Simulation summary

PBEsol on HSE06 geometries gives the Y_La-Y_La complex in A-type lanthanum(III) oxide (q = +1, S = 1/2, approximate Cs symmetry) a net spin magnetization summed over all La sites of 0.01 electrons, a net spin magnetization summed over all O sites of 1.01 electrons and a net spin magnetization summed over all Y sites of -0.02 electrons.

PBEsol on HSE06 geometries predicts that La on Zr's site next to N on O's site in monoclinic ZrO2 in P21/c (charge -1, spin 1/2, on the O site with 4 Zr at a mean 2.21 Å, about C1 symmetry) (remark: this charge is never the stable one) has a net spin magnetization summed over all La sites of 0.05 electrons, a net spin magnetization summed over all N sites of 0.71 electrons, a net spin magnetization summed over all O sites of 0.24 electrons and a net spin magnetization summed over all Zr sites of 0.00 electrons.